Within DFT-HSE06, AlCuRu$_{4}$Mo$_{2}$ [R$\bar{3}$m] is found to have a D(E) averaged from about 0.2 eV below to about 0.2 eV above E$_{F}$ of 0.101 states/eV per atom.
AuYSi(11$\bar{2}$0) [P$\bar{6}$m2] (thickness t = 10.7 Å) was studied in DFT-r2SCAN, where its D(E) averaged from about 0.2 eV below to about 0.2 eV above E$_{F}$ equals 0.406 states/eV per atom.
Within DFT-PBEsol, Au$_{2}$GeBi$_{2}$(010) [P$\bar{1}$] (thickness t = 6.0 Å) (remark: doubtful) is found to have a D(E) averaged from about 0.2 eV below to about 0.2 eV above E$_{F}$ of 0.502 states/eV per atom.
Within DFT-HSE06, the (10-10) surface of SrAgCu2Sb2 [P-3m1] (15.2 Å film) is found to have a D(E) averaged from about 0.2 eV below to about 0.2 eV above E$_{F}$ of 0.351 states/eV per atom.
MnP-type platinum silicide(110) (thickness t = 9.1 Å) was studied in r2SCAN+SOC, where its D(E) averaged from about 0.2 eV below to about 0.2 eV above E$_{F}$ equals 0.295 states/eV per atom.
The (010) surface of MoPd5 [Cmmm] (11.6 Å film) was studied in DFT-r2SCAN, where its D(E) averaged from about 0.2 eV below to about 0.2 eV above E$_{F}$ equals 0.850 states/eV per atom.
Within DFT (LDA), a thin (001)-oriented layer of MoNb$_{2}$Ti$_{4}$ (~12 Å slab cut parallel to the {11-20} planes of the hexagonal parent structure) is found to have a D(E) averaged from about 0.2 eV below to about 0.2 eV above E$_{F}$ of 1.451 states/eV per atom.
The (110) surface of Co5Si [P4/mmm] (5.4 Å film) was studied in DFT-r2SCAN, where its D(E) averaged from about 0.2 eV below to about 0.2 eV above E$_{F}$ equals 0.756 states/eV per atom, its degree of spin polarisation around E$_{F}$ equals -60.55 % and its largest local magnetic moment (spin contribution) equals 2.011 Bohr magnetons.